r2SCAN meta-GGA gives Rb2(NH3)2C2 [C2/m] a ⟨q_Bader⟩(Rb) of 0.85 e, a ⟨q_Bader⟩(C) of -0.75 e, a ⟨q_Bader⟩(N) of -1.28 e and a ⟨q_Bader⟩(H) of 0.39 e.
r2SCAN meta-GGA gives Sc2RuIn3 [P6_3/mmc, hexagonal] a d_NN(Ru–In) of 2.76 Å and a d_NN(Sc–In) of 3.14 Å.